Computed values

## amorphous In-Zn oxide (In:Zn = 1:5), O atom (bonded to 1 In and 3 Zn; 2.91 Å from the defect) at interstitial H (charge -1; as H on metal; nearest metals Zn at 1.7 Å, Zn at 1.7 Å, Zn at 2.1 Å, Zn at 2.6 Å and In at 3.1 Å)
r²SCAN results
remark: not checked against measurements; a learned potential made the glass; usually not the lowest form at this charge; without the cell's charged background, about 0.2 eV higher per unit of positive charge; with the core hole its sign may differ
initial-state ΔBE(O 1s) vs. the O mean in the defect-free film: -0.30 eV
O 1s binding energy shift without final-state effects, relative to the same atom in the absence of the defect: -0.10 eV

## ordered In0.25Al0.75P [#215], cerium substituting for aluminum, chemically ordered alloy, elemental reservoirs (Δμi = 0 for all species)
rev-vdW-DF2 with HSE06 band edges results
remark: not checked against measurements
formation energy with the Fermi level at midgap: 1.03 eV
most stable charge state with the Fermi level at midgap: 0.00 e

## orthorhombic antipolar HfO2 (space group No. 61, Pbca) containing strontium on 6.25% and niobium on 12.5% of its cation sites, fully relaxed Hf26Nb4Sr2O64 supercell, one special quasi-random structure
HSE06 on r²SCAN+rVV10 geometries results
remark: not checked against measurements
ΔE relative to the polar Pca2_1 phase: -7.1 meV per formula unit

## dissociation of adsorbed (CH3)2NNH2 to adsorbed N(CH3)2 and NH2 on the Ru(0001) surface with NH preadsorbed at a coverage of 9.8 nm⁻², cell cross-section 1.02 nm^2
rev-vdW-DF2 results
remark: this method missed its lab check on clean surfaces' barriers; the layer rearranges into a higher form than its reference, and a lower one may exist; any barrier to entering the layer is left out
transition-state level on the energy profile, with the gas-phase reactant as zero: 0.06 eV

## amorphous indium-zinc oxide (2:1 In:Zn), 9 non-hydroxyl O atoms (those within 4 Å of the defect) at interstitial H (charge -1; as a hydroxyl; nearest metals Zn at 2.4 Å, Zn at 2.7 Å, Zn at 2.7 Å, In at 2.8 Å and In at 2.9 Å)
r²SCAN results
remark: not checked against measurements; a learned potential made the glass; it may ionize in a larger cell; metals trap two of the electrons, and in HSE06 such forms are almost never as stable as charge +1; includes a lasting rearrangement of the glass; without the cell's charged background, about 0.2 eV higher per unit of positive charge
mean initial-state ΔEB(O 1s) relative to the same atoms with no defect: -0.17 eV

## elementary step CH3NH2* → CH2NH2* + H* on the Al/Cu-terminated η2-CuAl(001) surface, with cell axes ordered b < c < a
r²SCAN+rVV10//rev-vdW-DF2 results
remark: the same calculation in rev-vdW-DF2 missed its lab check
energy barrier for the surface reaction from the adsorbed initial state: 1.59 eV
transition-state level on the energy profile, with the gas-phase reactant as zero: 0.12 eV

## bare anatase TiO2(001), etch step HCl(g) → Cl (on 1 Ti) + H (on 1 O), with the surface's Ti-O parted (HCl splitting its H-Cl bond, starting over Ti and O), 1.28 nm² cell
r²SCAN+rVV10 results
remark: not checked against measurements; the surface is metastable, as it has a lower form
product energy with respect to the separated reactants: -2.24 eV

## amorphous phase of InGaZnO4 (3 K/ps quench), O atom (neighbours Ga at 1.79 Å (which has 4 O), Zn at 1.90 Å (4 O), In at 2.15 Å (6 O)), quenched sample no. 5, free of defects, convolved with a 1 eV broadening function, energies calibrated on the observed peak of ZnO
LAK with a full core hole on r²SCAN geometries results
remark: such values missed their lab check; a learned potential made the glass
O K-edge absorption threshold (taken at a cross-section of 0.25 Mb): 532.13 eV
absorption-weighted mean photon energy ⟨E⟩ at the O K edge from 528 to 548 eV: 538.23 eV
energy of the 1st of 2 peaks in the oxygen K-edge X-ray absorption spectrum: 534.7 eV
hν at the 2nd of 2 O K-edge absorption maxima: 537.1 eV

## a single Al adatom on Ir(111) under 1.5% of biaxial compression
transition-state theory on PBEsol with r²SCAN+rVV10's prefactor results
remark: not checked against measurements
jump rate per path along the easiest diffusion direction at 25 °C: 1.5e+09 s⁻¹
jump rate per path along the easiest diffusion direction at 100 °C: 7.3e+09 s⁻¹
jump rate per path along the easiest diffusion direction at 250 °C: 4.6e+10 s⁻¹
jump rate per path along the easiest diffusion direction at 400 °C: 1.3e+11 s⁻¹

## copper monoiodide (CuI) [#216], pure shear stress on the (111) plane in the [11-2] direction
RPBE results
remark: not checked against measurements; another distortion may set in much earlier
engineering shear strain γm corresponding to the stress maximum: 36.8 %

## formation of Al(CH3)Cl* and CH3* from Al(CH3)2Cl* on the Al/Sc-terminated (111) facet of Al3Sc already carrying 10.3 Sc adatoms per nm², cell cross-section 1.16 nm^2
harmonic transition-state theory on r²SCAN+rVV10//rev-vdW-DF2 results
remark: the same calculation in rev-vdW-DF2 missed its lab check on clean surfaces' barriers; the barrier may be too high, as the path starts above the reactants' lowest state; may include the slab's own magnetism; may be too fast, as any rise to the separated fragments isn't counted
log10 of the fraction of gas-phase collisions with the surface that lead to reaction at 300 °C: 0.0

## bixbyite diindium trioxide [#206], sodium substituting for indium, indium site having 6 oxygen neighbours, mean distance 2.19 Å, excess of spin-up over spin-down worth 1 μB at charge +1 and 0 μB at charge 0
HSE06 + one-dimensional multiphonon theory results
remark: the same atoms are lower as another defect; the carrier changes its orbital on the way; other routes probably dominate; such values missed their lab check badly, and real capture can be far faster
direct MPE electron capture cross section at room temperature (initial charge +1): 4.9e-17 cm²
direct MPE electron capture cross section at 150 K (initial charge +1): 9.9e-18 cm²
direct MPE electron capture cross section at 450 K (initial charge +1): 1.4e-16 cm²
nonradiative electron capture coefficient at room temperature, direct multiphonon emission, for a center initially in charge state +1: 1.2e-09 cm³/s
Eσ for electron capture near 300 K, initial charge state q = +1: 0.07 eV